Calculated properties

Cu2MgBr4 (I-42m, #121) by r2SCAN+rVV10 -> density ρ 4.42 g/cm³, crystal binding energy relative to isolated atoms 3.15 eV per atom
CaYB8 (Cmmm, #65) by DFT-PBE -> bulk modulus B 161 GPa
LiLuS2 (I41/amd) by DD-r2SCANH with spin-orbit coupling -> excess of the smallest direct bandgap over the fundamental bandgap at the DD-r2SCANH level 0.00 eV
Rb2NaTaS4 (C2) by DD-r2SCANH with spin-orbit coupling -> excess of the smallest direct bandgap over the fundamental bandgap at the DD-r2SCANH level 0.25 eV